At the r2SCAN level, BaRuO₄ (P2₁/c, no. 14) shows a shear modulus G of 18 GPa and a tensile modulus of 49 GPa.